At the r2SCAN on HSE06 geometries level, V_O–F_O in m-HfO2 (charge -2, spin 1/2, on the O site with 4 Hf at a mean 2.20 Å and the O site with 3 Hf at a mean 2.08 Å, about C1 symmetry, nucleus: Hf with 6 O at 2.13 to 2.32 Å, 3.17 Å from the atom with the most spin) (remark: hardly checked against measurements for such a metal; the orbital term is left out, and may be large; the isotropic part lacks core polarization) shows an isotropic ¹⁷⁷Hf hyperfine coupling a of 89.2 MHz and an axial ¹⁷⁷Hf hyperfine coupling b (A∥ = a + 2b) of 6.80 MHz.